| formula | method | remark | ΔE per atom for adding monolayer 1 from unstrained bulk metal (< 0 for wetting) [eV] | layer-resolved formation energy per atom, ML 2, relative to unstrained bulk metal [eV] | layer-resolved formation energy per atom, ML 3, relative to unstrained bulk metal [eV] | energy per unit area to cover the bare substrate with one monolayer taken from the bulk metal [J/m2] | binding energy per atom of the first monolayer relative to free atoms (positive = bound) [eV] |
|---|---|---|---|---|---|---|---|
| coherently strained Pt film on bare TaC(100) | r2SCAN+rVV10 | this method missed its lab check on wetting | 0.58 | 0.11 | 0.17 | 0.94 | 5.53 |